Calculations on K₂Cu(C₂O₄)₂·4H₂O (P2₁/c) with r2SCAN+rVV10 yield a crystal density of 2.30 g/cm3, an E_compound − E_competing phases of 51 meV atom⁻¹ and a cohesive energy of the solid of 4.60 eV per atom.

Calculations on K₂NaInSb₂ (Cmce) with r2SCAN+rVV10 yield a crystal density of 3.82 g/cm3, an E_compound − E_competing phases of -72 meV atom⁻¹ and a cohesive energy of the solid of 2.49 eV per atom. Experiment gives K2NaInSb2 (phase not stated) a density of 3.784 g/cm³ (calculated from X-ray cell).

With r2SCAN, we obtain for ZnGeN₂ (I-42d) a crystal density of 6.06 g/cm3, an E_compound − E_competing phases of 6 meV atom⁻¹ and a cohesive energy of the solid of 4.04 eV per atom.

Calculations on BaZn₂O₃ (Immm) (no spin) with r2SCAN yield a crystal density of 6.59 g/cm3 and a cohesive energy of the solid of 4.28 eV per atom.

Calculations on Y₂ZrN₃ (C2/m) with r2SCAN yield a crystal density of 6.33 g/cm3, an E_compound − E_competing phases of 3 meV atom⁻¹, a cohesive energy of the solid of 6.69 eV per atom and a DOS(E_F) of 0.18 per eV per atom.

Calculations on Hg₃Bi₄Sb₂ (P-1) with r2SCAN+rVV10 yield a crystal density of 10.11 g/cm3, a cohesive energy of the solid of 1.95 eV per atom and a DOS(E_F) of 0.29 per eV per atom.

Calculations on CrMnSi₂ (P2₁) with r2SCAN yield a crystal density of 5.70 g/cm3, an E_compound − E_competing phases of 42 meV atom⁻¹, a cohesive energy of the solid of 4.27 eV per atom and a DOS(E_F) of 0.20 per eV per atom.

Calculations on FeRh₂Cd (P4/mmm) with r2SCAN yield a crystal density of 10.48 g/cm3, an E_compound − E_competing phases of 0 meV atom⁻¹, a cohesive energy of the solid of 4.39 eV per atom and a DOS(E_F) of 0.28 per eV per atom.